First-principles data

We ran optB88-vdW on Sc₅Al₃N₈ (space group P2/m) (Pm ordering, 54% unlike pairs) (remark: doubtful: it includes the strain energy of another functional's geometry) and found that its energy relative to the Pm order with 33% unlike pairs is 52.59 meV/atom.